tetragonal Al4Cu2Ir2Ru in I-4m2; SevenNet-0 (machine-learned potential); cell volume per atom 16.1 Å3/atom
orthorhombic PtZn3 in Pmmn, Pd_{Pt} defect, sublattice concentration 1/8; hybrid DFT (HSE06); energy of substitution 0.19 eV
(11-20)-oriented trigonal NiO6RuSr surface in P312, 7.5 Å thick film; DFT (r2SCAN) (remark: doubtful); conduction band minimum below the vacuum level 5.88 eV
Pd in Fm-3m, (311) surface, 10.5 Å film; vdW-DF-C09; electronic DOS in a window of about ±0.2 eV centered on the Fermi energy 2.225 states/eV per atom